CdI2 (I-42d), (111) surface by r2SCAN+rVV10 -> E_surf 0.27 J/m^2
(100) CuK2F4 surface (Cmce) by r2SCAN+U+rVV10 -> E_surf 0.30 J/m^2
Ag2ZnGeTe4 (I-42m), (211) surface by r2SCAN -> E_surf 0.31 J/m^2
(210) C6N4 surface (P21/c) by r2SCAN+rVV10 -> E_surf 0.18 J/m^2
ZnMnSi2O6 (C2/c), (010) surface by r2SCAN+U -> E_surf 0.87 J/m^2
(11-3) SnAg2Te3 surface (Cc) by r2SCAN+rVV10 -> E_surf 0.46 J/m^2
(021) Ag2Mg2Li surface (Cmcm) by r2SCAN -> E_surf 0.91 J/m^2
SrGa4O7 (C2/c), (111) surface by r2SCAN -> E_surf 1.03 J/m^2
(110) Al2Cu2TeS3 surface (C2) by r2SCAN+rVV10 -> E_surf 0.65 J/m^2
Cr5Si3 (I4/mcm), (100) surface, no spin by r2SCAN -> E_surf 2.36 J/m^2
(150) CdBa2As2 surface (Cmc21) by r2SCAN+rVV10 -> E_surf 0.74 J/m^2
(20-21) hexagonal RuHfP surface by r2SCAN -> E_surf 1.86 J/m^2